Relaxed structures from a DFT study of atomic Ti adsorbed on Al-terminated γ-TiAl(110) precovered with 17.5 Al per nm²

They can include metastable forms and reference structures, such as a clean host or a free molecule. Learned potentials proposed many of the starting structures, and made any amorphous part.

A slab (Al72Ti37), relaxed in rev-vdW-DF2 with the first 48 atoms held:
109
Lattice="12.1905 0 0 -4.0635 11.2331 0 0 0 25" pbc="T T F"
Al 0 1.404 6
Al 4.064 1.404 6
Al 8.127 1.404 6
Al 0 4.212 6
Al 4.064 4.212 6
Al 8.127 4.212 6
Al 0 7.021 6
Al 4.064 7.021 6
Al 8.127 7.021 6
Al 0 9.829 6
Al 4.064 9.829 6
Al 8.127 9.829 6
Ti 2.032 0 7.404
Ti 6.095 0 7.404
Ti 10.159 0 7.404
Ti 2.032 2.808 7.404
Ti 6.095 2.808 7.404
Ti 10.159 2.808 7.404
Ti -2.032 5.617 7.404
Ti 2.032 5.617 7.404
Ti 6.095 5.617 7.404
Ti -2.032 8.425 7.404
Ti 2.032 8.425 7.404
Ti 6.095 8.425 7.404
Al 0 1.404 8.808
Al 4.064 1.404 8.808
Al 8.127 1.404 8.808
Al 0 4.212 8.808
Al 4.064 4.212 8.808
Al 8.127 4.212 8.808
Al 0 7.021 8.808
Al 4.064 7.021 8.808
Al 8.127 7.021 8.808
Al 0 9.829 8.808
Al 4.064 9.829 8.808
Al 8.127 9.829 8.808
Ti 2.032 0 10.212
Ti 6.095 0 10.212
Ti 10.159 0 10.212
Ti 2.032 2.808 10.212
Ti 6.095 2.808 10.212
Ti 10.159 2.808 10.212
Ti -2.032 5.617 10.212
Ti 2.032 5.617 10.212
Ti 6.095 5.617 10.212
Ti -2.032 8.425 10.212
Ti 2.032 8.425 10.212
Ti 6.095 8.425 10.212
Al -0.006 1.406 11.623
Al 4.068 1.405 11.624
Al 8.128 1.409 11.619
Al -0.001 4.209 11.621
Al 4.062 4.205 11.62
Al 8.13 4.216 11.616
Al 0 7.025 11.621
Al 4.061 7.018 11.616
Al 8.129 7.028 11.62
Al 0.006 9.827 11.623
Al 4.063 9.825 11.62
Al 8.123 9.828 11.624
Ti 2.031 0 12.992
Ti 6.114 0.001 13.012
Ti 10.14 0 13.012
Ti 6.105 2.81 13.021
Ti 10.153 2.814 13.024
Ti -2.032 5.632 12.999
Ti 2.031 5.602 12.999
Ti 6.096 5.617 12.982
Ti 2.037 8.421 13.024
Ti 6.087 8.424 13.021
Ti 2.028 2.794 13.054
Ti -2.028 8.441 13.057
Al -0.033 1.41 14.39
Al 4.094 1.409 14.391
Al 8.129 1.408 14.42
Al -0.009 4.214 14.407
Al 4.071 4.211 14.403
Al 8.129 4.218 14.401
Al 0.008 7.021 14.407
Al 4.062 7.015 14.399
Al 8.121 7.024 14.405
Al 0.032 9.825 14.39
Al 4.062 9.825 14.419
Al 8.097 9.825 14.392
Al 2.032 0.006 15.675
Al 2.043 5.632 15.824
Al 6.095 5.616 15.81
Al 10.148 5.608 15.825
Al 6.096 0.003 15.854
Al 2.034 2.837 15.93
Al 6.087 2.814 15.869
Al 10.163 2.805 15.872
Al -2.034 8.411 15.942
Al 2.029 8.429 15.871
Al 6.102 8.417 15.869
Al 6.094 11.231 15.855
Al -0.029 1.429 17.309
Al 4.089 1.449 17.316
Al 8.125 1.397 17.317
Al 8.12 4.197 17.308
Al -0.025 4.251 17.309
Al 4.092 4.278 17.306
Al 0.027 6.982 17.309
Al 4.071 7.035 17.309
Al 8.096 6.954 17.306
Al 0.038 9.803 17.309
Al 4.065 9.835 17.318
Al 8.093 9.784 17.317
Ti -2.032 11.223 18.263
